| compound | space group | case | theory | remark | result |
|---|---|---|---|---|---|
| WTaSi4 | Cmme | - | DFT (r2SCAN) | - | DOS within ~0.4 eV of EF 0.216 states/eV per atom |
| Ho3MnSe6 | Cmc21 | - | DFT (PBE) | - | cell length a 11.14 Å; cell parameter along the b axis 13.66 Å; cell length c 6.793 Å |
| ScCuO2 | P3m1 | - | DFT (PBE) | doubtful | hole effective mass (harmonic mean over directions) 6.269 m₀ |
| ReMo3S8 | Imm2 | - | SevenNet-0 (machine-learned potential) | doubtful: it includes the strain energy of another functional's geometry | E_f -0.7 eV atom⁻¹ |
| B2N3Sc | Cmc21, no. 36 | - | DFT (PBEsol) | - | density ρ 3.813 g/cm3; mean distance to the closest neighbouring atom 1.668 Å; cell length a 2.751 Å; cell parameter along the b axis 15.94 Å; cell length c 4.313 Å; average Sc-site bond length (4 nearest neighbors) 2.081 Å |
| Mn2NiMgAl4 | Pmmm | - | DFT (r2SCAN) | - | DOS within ~0.2 eV of EF 0.414 states/eV per atom; spin polarisation in the vicinity of the Fermi level -2.19 %; largest local spin magnetic moment μ_spin 3.170 μB |
| ordered Sn0.75Si0.25O2 | P2/m, no. 10 | - | LAK | - | computed lowest direct band-gap energy E_dir 2.601 eV |
| NbO5W | Pmmm, no. 47 | - | hybrid DFT (HSE06) | - | computed band gap Eg 0.0 eV |
| high quartz (O2Si) | - | +0.5% biaxial strain in the (0001) plane | PET-OMat-S (machine-learned potential) | - | strain-induced change in total energy 0.321 meV atom⁻¹; mean in-plane stress (negative in compression) 0.736 GPa |
| HfZrN2 | Pmmn | -1% biaxial strain in the (001) plane | DFT (PBEsol) | - | DOS within ~0.2 eV of EF 0.247 states/eV per atom; strain-induced change in total energy 4.468 meV atom⁻¹; mean in-plane stress (negative in compression) -6.227 GPa |
| AlCo2O4 | Fd-3m, no. 227 | - | DFT (PBE) | - | largest local spin magnetic moment μ_spin 2.813 μB |
| ordered Ga0.75In0.25P | P3m1, no. 156 | - | DFT (PBEsol) | - | electron effective mass 0.16 m₀ |
| β-MoGe2 | I4/mmm | +1% biaxial strain in the (001) plane, other dimensions held | DFT (PBEsol) | - | mean distance to the closest neighbouring atom 2.671 Å; shortest Ge–X distance (X in the first shell) 2.655 Å; maximum distance from Ge to its first-shell neighbors 2.767 Å |
| I2InNaO6 | Pc, no. 7 | - | DFT (PBEsol) | doubtful: the cell's symmetry or starting geometry may have kept it from a lower structure | density ρ 3.768 g/cm3; mean distance to the closest neighbouring atom 1.922 Å; cell length a 5.951 Å; cell parameter along the b axis 11.25 Å; cell length c 8.748 Å; cell angle beta (conventional cell) 132.8 ° |
| Al3As7Ga4 | Cm, no. 8 | Cm order with 48% unlike pairs | DFT (PBE) | - | V/N 24 A^3/atom |
| ThAu | Cmcm | - | r2SCAN+SOC | - | DOS within ~0.2 eV of EF 1.001 states/eV per atom; avg. Fermi velocity vF 3.214 10⁵ m/s |
| ordered HfS1.75Se0.25 | P3m1, no. 156 | - | PET-MAD-S 1.6+D3(BJ) (machine-learned potential) | - | single-crystal elastic constant C44 8.21 GPa; Poisson's ratio (Hill) 0.232 |
| AsLa | P63/mmc, no. 194 | at 1 GPa | MACE-MPA-0 (machine-learned potential) | - | H − HB1 103.6 meV atom⁻¹ |
| CdLi2Se4Si | I-4, no. 82 | +2.4% biaxial strain in the (001) plane | DFT (PBEsol) | - | V/N 24 A^3/atom |
| ordered Sn0.5Ge0.5O2 | I41md, no. 109 | +1.5% biaxial strain in the (001) plane | DFT (PBEsol) | - | electron effective mass 0.19 m₀ |
| Cu6Se8TaV | P-4m2, no. 115 | -1% biaxial strain in the (001) plane | DFT (PBEsol) | - | V/N 21 A^3/atom |
| CrNbF6 | I4/mmm | +1.5% biaxial strain in the (001) plane | DFT (PBE) | - | computed band gap Eg 0.2 eV |
| marcasite-type FeP2 | Pnnm, no. 58 | +4.5% biaxial strain in the (001) plane, other dimensions held | GW (G₀W₀@PBE) | - | computed lowest direct band-gap energy E_dir 0.814 eV |
| Cl3HRb4 | Imma, no. 74 | - | PET-OMat-S (machine-learned potential) | - | E_f -1.6 eV atom⁻¹ |